First-principles data

amorphous In-Zn-O with In:Zn = 5:1, In atom (bonded to 5 O; 2.65 Å from the defect) at interstitial H (charge -1; as a hydroxyl; nearest metals Zn at 2.6 Å, In at 2.6 Å, In at 2.7 Å, In at 2.8 Å and In at 2.8 Å) | DFT-r2SCAN (remark: not checked against measurements; a learned potential made the glass; it may ionize in a larger cell; metals trap two of the electrons, and in HSE06 such forms are almost never as stable as charge +1; includes a lasting rearrangement of the glass; without the cell's charged background, about 0.2 eV higher per unit of positive charge; with the core hole its sign may differ) | initial-state In 1s core-level binding energy shift relative to the In average in the defect-free film: 0.17 eV | initial-state In 1s core-level binding energy shift relative to the same atom in the defect-free structure: 0.31 eV
hexagonal GeO2, silicon incorporated on the germanium sublattice, charge 0, C2 symmetry, local vibrational mode: the 5th highest of 10, in a phonon gap | DFT-r2SCAN | normalized kinetic energy distribution (KED) weight of the Ge atom contributing 2nd most to the mode out of 4 nearby: 0.04 | fraction of the mode's kinetic energy on a nearby Ge atom (3rd largest contribution among 4 such atoms): 0.04 | normalized kinetic energy distribution (KED) weight of the Ge atom contributing 4th most to the mode out of 4 nearby: 0.02 | angle between the c axis and the displacement of the defect Si atom: 87 °